DFT results

Mo3VSe3Te5 [P3m1], neutral antisite vanadium on the selenium sublattice (site 1 of 3), 36-atom cell, from the pure elements
functional: DFT (LDA)
remark: doubtful: it includes the strain energy of another functional's geometry
defect formation energy: 3.51 eV

La3Zn2Ga [Cmmm], neutral antisite lanthanum on the zinc sublattice (La_Zn), 24-atom cell, from the pure elements
functional: r²SCAN+SOC
remark: doubtful: it includes the strain energy of another functional's geometry
defect formation energy: 1.04 eV

Tl2CdGeSe4 [I-42m], neutral antisite germanium on the selenium sublattice (Ge_Se), 32-atom cell, from the pure elements
functional: r²SCAN+rVV10+SOC
remark: doubtful: it includes the strain energy of another functional's geometry
defect formation energy: 2.84 eV

Ti6GaSn2 [P31m], neutral hydrogen interstitial (H_i), 27-atom cell, from the pure elements
functional: rev-vdW-DF2
remark: doubtful: it includes the strain energy of another functional's geometry
defect formation energy: -0.67 eV

ordered Na0.5Li0.5YF4 [Cmcm], neutral fluorine vacancy (V_F) (next to 1 Li, 1 Na and 2 Y), 24-atom cell, from the pure elements
functional: DFT (LDA)
remark: doubtful: it includes the strain energy of another functional's geometry
defect formation energy: 7.42 eV

Ba2Au4GaGe3 [P-4m2], neutral H interstitial, 30-atom cell, from the pure elements
functional: rev-vdW-DF2
remark: doubtful: it includes the strain energy of another functional's geometry
defect formation energy: 0.30 eV

SrIrZnO5 [C2/c], neutral oxygen vacancy (V_O) (site 1 of 3), 32-atom cell, from the pure elements
functional: r²SCAN+D3(BJ)
defect formation energy: 2.84 eV

Sc2IrNi3 [R-3m], neutral Ir vacancy, 24-atom cell, from the pure elements
functional: r²SCAN+rVV10
defect formation energy: 3.39 eV

SrRu2GeAs [I4mm], neutral Sr interstitial, 25-atom cell, from the pure elements
functional: TM
remark: doubtful: it includes the strain energy of another functional's geometry
defect formation energy: 4.50 eV

SnB2TiO6 [R-3], neutral oxygen vacancy (V_O), 40-atom cell, from the pure elements
functional: DFT-HSE06
remark: doubtful: it includes the strain energy of another functional's geometry
defect formation energy: 5.68 eV

LaZn4 [Cmcm], neutral lanthanum vacancy (V_La), 30-atom cell, Zn-rich
functional: DFT-PBEsol
defect formation energy: 2.20 eV

MgZrCo [Cmcm], neutral Co vacancy, 36-atom cell, from the pure elements
functional: DFT-HSE06
remark: doubtful: it includes the strain energy of another functional's geometry
defect formation energy: 0.79 eV

CrPd5P [P4/mmm], neutral antisite phosphorus on the chromium sublattice (P_Cr), 28-atom cell, from the pure elements
functional: SevenNet-l3i5 (machine-learned potential)
defect formation energy: -0.18 eV

BaAu4In6 [P-6m2], neutral Au-on-In antisite (11-fold site), 33-atom cell, from the pure elements
functional: PET-OMAD-S (machine-learned potential)
defect formation energy: 0.31 eV

Sc6ZnIn [P4/mmm], neutral scandium vacancy (V_Sc) (next to 4 In and 8 Sc), 32-atom cell, from the pure elements
functional: GAM
remark: doubtful: it includes the strain energy of another functional's geometry
defect formation energy: 2.48 eV

Y5AgZn2 [Fmmm], neutral yttrium vacancy (V_Y) (15-fold site), 32-atom cell, from the pure elements
functional: PET-OMat-S (machine-learned potential)
defect formation energy: 1.85 eV

Sr2Ca3Zn2 [P-1], neutral Sr-on-Ca antisite (3-fold site), 35-atom cell, from the pure elements
functional: DFT-PBEsol
defect formation energy: 0.12 eV

InGa3Al2As6 [P1], neutral arsenic vacancy (V_As) (site 3 of 6), 24-atom cell, from the pure elements
functional: DFT-HSE06
remark: doubtful: it includes the strain energy of another functional's geometry
defect formation energy: 3.72 eV

ordered PtSSe0.8Te0.2 [P3m1], neutral platinum vacancy (V_Pt) (site 5 of 5), 45-atom cell, from the pure elements
functional: SevenNet-0 (machine-learned potential)
remark: doubtful: it includes the strain energy of another functional's geometry
defect formation energy: 1.90 eV

CuCrGeS4 [C2/m], neutral antisite sulfur on the germanium sublattice (S_Ge), 28-atom cell, from the pure elements
functional: DFT-r2SCAN
defect formation energy: 2.56 eV

K2FeGeTe4 [I-42m], neutral iron vacancy (V_Fe), 32-atom cell, from the pure elements
functional: DFT-HSE06
remark: doubtful: it includes the strain energy of another functional's geometry
defect formation energy: 0.99 eV

Bi5SbS3Te6, neutral sulfur vacancy (V_S) (site 1 of 3) in a sheet, 30-atom cell, from the pure elements
functional: PET-OMat-S+D3(BJ) (machine-learned potential)
defect formation energy: 1.76 eV

K2ThSnSe4 [P2/m], neutral antisite thorium on the potassium sublattice (Th_K) (site 2 of 2), 32-atom cell, from the pure elements
functional: DFT-HSE06
remark: doubtful: it includes the strain energy of another functional's geometry
defect formation energy: 2.52 eV

PtAl4Si [P4/mmm], neutral antisite platinum on the aluminum sublattice (Pt_Al), 24-atom cell, from the pure elements
functional: PET-OMat-S (machine-learned potential)
defect formation energy: -0.53 eV